Ba₂Rh in P6₃mc was studied in PBEsol, where its electron-phonon resistivity at 300 K equals 47.7 uOhm cm.

W₃V in Cmcm (in the unit cell of Nb₃V) was studied in r2SCAN, where its electron-phonon resistivity at 300 K equals 7.3 uOhm cm.

Within PBEsol, MgLaPd₂ in R3̄m is found to have an electron-phonon resistivity at 300 K of 18.7 uOhm cm.

Within PBEsol, CaPdZn in Imma is found to have an electron-phonon resistivity at 300 K of 18.1 uOhm cm.

Within PBEsol, ZrAuGa₂ in P4/mmm is found to have an electron-phonon resistivity at 300 K of 17.5 uOhm cm.

HfZrO in P3m1 (shear strain of +1.2% between the [0001] and [11̄00] directions) was studied in r2SCAN, where its electron-phonon resistivity at 300 K equals 23.6 uOhm cm.

Within PBEsol, Mo5Nb3 in P4/mmm is found to have an electron-phonon resistivity at 300 K of 4.1 uOhm cm.

Mg₃PtGa₃Ge₂ in P6̄2m was studied in r2SCAN, where its electron-phonon resistivity at 300 K equals 14.7 uOhm cm.

La₂AuSi in Amm2 was studied in r2SCAN, where its electron-phonon resistivity at 300 K equals 117.4 uOhm cm.

Ta₄WMo in P4/mmm was studied in PBEsol, where its electron-phonon resistivity at 300 K equals 10.7 uOhm cm.

fcc Ir in Fm-3m (+1.6% uniaxial strain along [110], other dimensions held) was studied in r2SCAN, where its electron-phonon resistivity at 300 K equals 5.1 uOhm cm. As measured, unstrained Ir (Fm-3m) has a resistivity of 5.3 μΩ cm (293 K).

Ca₂YS₃ in P3̄m1 was studied in PBEsol, where its electron-phonon resistivity at 300 K equals 30.7 uOhm cm.

Within r2SCAN, CaNiCN in P4/nmm is found to have an electron-phonon resistivity at 300 K of 46.7 uOhm cm.

Within r2SCAN, Ba2ZnSi in R3m (on the lattice of Ba2AuSi) (remark: doubtful) is found to have an electron-phonon resistivity at 300 K of 115.1 uOhm cm.

YNi in Pm3̄m was studied in PBEsol (remark: doubtful: two programs disagree under PBEsol), where its electron-phonon resistivity at 300 K equals 10.4 uOhm cm.

Within PBEsol, HfZrAu₂ in Pmmm is found to have an electron-phonon resistivity at 300 K of 22.7 uOhm cm.

Ta3Ru in Pm-3n (on the lattice of Mo3Ru) was studied in PBEsol, where its electron-phonon resistivity at 300 K equals 17.8 uOhm cm.

Within r2SCAN, PdGeTe in Pmn21 is found to have an electron-phonon resistivity at 300 K of 32.3 uOhm cm.

ZrPtSi₂ in R3̄m was studied in PBEsol, where its electron-phonon resistivity at 300 K equals 20.6 uOhm cm.

Within r2SCAN, HfZrGa₂ in Amm2 is found to have an electron-phonon resistivity at 300 K of 23.7 uOhm cm.

Within PBEsol, V₄ZnC₂Sb in P6̄m2 is found to have an electron-phonon resistivity at 300 K of 89.1 uOhm cm.

Within PBEsol, HfPdAgSi₂ in I4̄m2 (in the unit cell of HfPdCuSi₂) is found to have an electron-phonon resistivity at 300 K of 18.1 uOhm cm.

Within r2SCAN, Sr₂Ga₃Al₄Si in P4̄m2 is found to have an electron-phonon resistivity at 300 K of 24.8 uOhm cm.

LaRu₂Si₂B in P4/mmm was studied in r2SCAN, where its electron-phonon resistivity at 300 K equals 28.5 uOhm cm.